Calculated properties

compound & symmetry & functional & mean interband ε2 from 800 to 2500 nm \\
\hline
Ca2MgZn4Al3 & P-4m2, tetragonal & DFT (r2SCAN) & 23 \\